Calculations on trigonal SrLaZn2Sb2 (P-3m1, trigonal) with OFR2 (remark: doubtful: it includes the strain energy of another functional's geometry) yield a formation energy of -0.76 eV/atom.
With DFT-PBEsol, we obtain for full-Heusler TaFe2Al (under 8 GPa) (remark: without LO-TO splitting) a highest zone-center phonon frequency of 364 cm-1.
Calculations on monoclinic Mg2CoZn2Cu (C2/m, monoclinic) with PET-OMat-S (machine-learned potential) yield a formation energy of -0.14 eV/atom.
Calculations on hexagonal Ta2HfB6 (P6/mmm, hexagonal) (fixed Ta2NbB6 cell) with DFT-HSE06 yield a density of states within about 0.2 eV of the Fermi level of 0.215 states/eV per atom.